germanium diselenide, nanosheet; PBE; E_vac − E_CBM 4.37 eV
AlN, sheet; PBEsol; E_vac − E_CBM 2.44 eV
zirconium(IV) sulfide, nanosheet, keeping the ZrSe2 lattice; HSE06; E_vac − E_CBM 4.85 eV
cobalt(II) chloride, nanosheet, biaxial in-plane strain ε = +3.6%; PBE; E_vac − E_CBM 5.98 eV
germanium monotelluride, nanosheet, biaxial in-plane strain ε = +1%; r2SCAN; E_vac − E_CBM 3.39 eV
lead(II) sulfide, nanosheet; HSE06@PBE; E_vac − E_CBM 2.59 eV
MoSSe, nanosheet; r2SCAN (remark: doubtful); E_vac − E_CBM 4.61 eV
BiGe2SbS5, nanosheet, keeping the InGe2SbS5 lattice; r2SCAN (remark: doubtful); E_vac − E_CBM 4.60 eV
VSSe, nanosheet; r2SCAN; E_vac − E_CBM 5.44 eV
LaYGeI2, nanosheet, biaxial in-plane strain ε = -1.5%; HSE06@PBE (remark: doubtful); E_vac − E_CBM 4.29 eV
gallium(II) telluride, nanosheet; PBE+D3(BJ); E_vac − E_CBM 3.82 eV
NiClI, nanosheet, biaxial in-plane strain ε = -1.2%; PBE (remark: doubtful); E_vac − E_CBM 4.37 eV
SnPt2S6 (tin platinum sulfide), nanosheet; WC; E_vac − E_CBM 4.48 eV
Sn2CO2, nanosheet, biaxial in-plane strain ε = +6%; PBE; E_vac − E_CBM 6.04 eV
ordered W0.5Mo0.5Se2, nanosheet, in-plane uniaxial ε = +1.2%, ⊥ shortest lattice translation; PBEsol; E_vac − E_CBM 3.76 eV
As2Br2ClI3, sheet; PBE (remark: doubtful); E_vac − E_CBM 4.04 eV